First-principles data

Crystal & Space group & Theory & Result \\
\hline
Sr2Pd3CuAs4 & P-4m2 & r2SCAN & unscreened plasma energy of free electrons 4.09 eV; least unscreened plasma energy over polarisations 3.13 eV; lowest plasmon 13.78 eV; plasmonic quality −ε1/ε2 at 633 nm 0.82; sunlight absorbed by an opaque piece 40 %; daylight through a 10 nm film 56 % \\
Ni4CoZr & #216 & r2SCAN & states at the Fermi level 0.62 per eV per atom \\
ZnPd3Zr8 & #123 & r2SCAN & mean Bader charge (Pd) -1.54 e; mean Bader charge (Zn) -1.15 e \\
ZrRb2As2 & #72 & r²SCAN+rVV10 & hole mass (along c) 0.21 m_e; hole mass (along b) 1.1 m_e; hole mass (along a) 7.5 m_e \\
Mo2LaO7F & #13 & r2SCAN & electron effective mass 3.60 m_e \\
Sn3In3La2 & #47 & r2SCAN & reflectance (450 nm) 64 %; reflectance (550 nm) 70 %; reflectance (633 nm) 72 %; reflectance (650 nm) 72 % \\
CuLaPBr & #166 & r²SCAN+rVV10 shifted to the HSE06 gap & calculated onset above band gap 0.36 eV; onset of direct absorption at 10 per μm 2.22 eV; direct absorption at 589 nm 6.7 per μm; efficiency of an ideal solar cell 0.5 μm thick by direct absorption 20.3 % \\
Ba2Zn4AlSn3 & P-4m2 & r2SCAN & volume 24.6 Å³/atom \\
Sn3AsSe2 & #15 & r²SCAN+rVV10 & interband ε2 (0.5 eV) 45; interband ε2 (0.75 eV) 19; interband ε2 (1 eV) 6.7; interband ε2 (1.25 eV) 12; interband ε2 (1.5 eV) 24; interband ε2 (2 eV) 53 \\
YLiKCl5 & #15 & r²SCAN+rVV10 & electron density of states mass 3.3 m_e; effective density of conduction states at 300 K 1.5e+20 per cm³; distance to the next conduction band 0.14 eV; hole mass 5.1 m_e; hole density of states mass 5.7 m_e; effective density of valence states at 300 K 3.4e+20 per cm³ \\
PdNi3Fe4 & #51 & r2SCAN & states at the Fermi level per eV per atom of its element (Fe 3d) 0.66; states at the Fermi level per eV per atom of its element (Ni 3d) 0.36; states at the Fermi level per eV per atom of its element (Pd 4d) 0.18 \\
CoAcAsO6 & #5 & r²SCAN+U & electron effective mass 17.00 m_e \\